First-principles data

Sc2YCaSe4 in P2/m, monoclinic, Zr dopant on a Ca site, sublattice concentration 1/4 by HSE06 -> ΔE_sub 1.88 eV
Y2NbVO8 in I-4m2 by PBEsol -> volume 13.8 Å³ per atom
Ag2IrY3 in P-3m1, trigonal by PET-OMat-S (machine-learned potential) (remark: without LO-TO splitting) -> highest optical phonon frequency at Γ 164 cm^-1
Cs3RbCd2Pb2 in Pm, neutral Pb-on-Cd antisite, 32-atom cell by HSE06 -> computed largest energy gap near the Fermi level 0.518 eV, computed E_LUMO − E_HOMO 0.518 eV